Within PBE+D3(BJ), a chalcopyrite copper aluminium ditelluride(110) slab (8.6 Å film) (remark: doubtful: it includes the strain energy of another functional's geometry) is found to have a surface energy of 0.5 J/m2.
Within DFT (PBE), ScCdInO₄ [R3m] is found to have an electron effective mass of 0.24 m_e.
a NiZnAl₄(100) slab [I422] (12.1 Å film) was studied in DFT (PBEsol), where its work function equals 4.3 eV.
A neutral Li interstitial in rhombohedral graphite (carbon) (under -0.75% of biaxial strain in the (0001) plane, 32-atom cell, from the pure elements) was studied in DFT-LDA (remark: doubtful: it includes the strain energy of another functional's geometry), where its formation energy equals -0.1 eV.
a fcc lanthanum metal(001) slab (10.3 Å film) was studied in PET-OMAD-S (machine-learned potential), where its surface energy equals 0.6 J/m2.
Within DFT (PBE), a neutral Zn vacancy in rutile zinc(II) fluoride (24-atom cell, F-rich) is found to have a formation energy of 0.8 eV.
Within DFT (PBEsol), alpha-scandium is found to have a density of states within about 0.4 eV of the Fermi level of 1.697 states/eV per atom, a Drude plasma energy (mean over directions) of 3.953 eV, a Drude plasma energy (in the basal plane) of 3.219 eV, a Drude plasma energy (along c) of 5.114 eV, a resistivity times mean free path, ρλ (mean over directions) of 8.664 10⁻¹⁶ Ω m² and a resistivity times mean free path, ρλ (in the basal plane) of 13.59 10⁻¹⁶ Ω m².
Within DFT (PBEsol), a substitutional Al impurity at the Ge site (site 2 of 4) in Ge₂SiN₄ [Pm] (1 in 8) is found to have a substitution energy of -0.9 eV.